First-principles data

HSE06 hybrid DFT predicts that Y$_2$(CO$_3$)$_2$(C$_2$O$_4$)·2H$_2$O in Cmcm has a computed bandgap of 5.41 eV.

r2SCAN meta-GGA gives CuInLaMg in F$\bar{4}$3m an ε$_2$ at 0.5 eV excluding the intraband (Drude) term of 7.0, an ε$_2$ at 0.75 eV excluding the intraband (Drude) term of 15, an ε$_2$ at 1 eV excluding the intraband (Drude) term of 25, an ε$_2$ at 1.25 eV excluding the intraband (Drude) term of 26, an ε$_2$ at 1.5 eV excluding the intraband (Drude) term of 29 and an ε$_2$ at 2 eV excluding the intraband (Drude) term of 20.

r2SCAN+rVV10 gives Ba$_2$GaS$_5$Sb in Pnma an effective mass of electrons along the crystallographic b axis of 0.39 m0, a m$_e$* along c of 0.71 m0 and an electron mass parallel to the a-axis of 1.0 m0.

r2SCAN meta-GGA gives Mn$_8$Nb$_3$V in P1 a worst-axis resistivity scaling figure of merit ρ$_0$ × λ of 45.8 ×10⁻¹⁶ Ω m².

r2SCAN meta-GGA gives hexagonal Laves phase Os$_2$Y a bulk modulus B$_0$ of 225 GPa.

r2SCAN+U gives Ag$_2$F$_6$Ni in P4$_2$/mnm a normalized volume derivative of the magnetic moment, (V/M)(dM/dV) of 0.15 and a bulk modulus (K) of 98.0 GPa.

HSE06 hybrid DFT gives NaNiPS4 in I4/mcm a computed E$_g$ (direct) of 2.91 eV and a computed E$_g$^SOC of 2.61 eV.

r2SCAN+rVV10 predicts that KNpRhSe$_3$ in P2$_1$/m has an average Bader volume of K of 20.9 Å³, an average Bader volume of Rh of 19.1 Å³, an average Bader volume of Np of 20.8 Å³ and an average Bader volume of Se of 33.4 Å³.

r2SCAN meta-GGA gives Sc2Cu6Zn in P-3m1 a volume-normalised absorption cross-section of a small spherical particle in water over 400–700 nm of 23 μm²/μm³ and a volume-normalised absorption cross-section of a small spherical particle in water over 700–1350 nm of 3.7 μm²/μm³.

HSE06 hybrid DFT predicts that CaMgO$_6$Ti$_2$ in C2/c has a computed bandgap of 5.79 eV.

r2SCAN meta-GGA gives Ag$_2$Ga$_4$Mg$_3$Zn$_2$ in P$\bar{3}$m1 a worst-axis resistivity scaling figure of merit ρ$_0$ × λ of 17.3 ×10⁻¹⁶ Ω m².

r2SCAN meta-GGA gives lanthanum tungsten nitride in Ama2 a cohesion energy calculated with SO coupling of 6.34 eV/atom.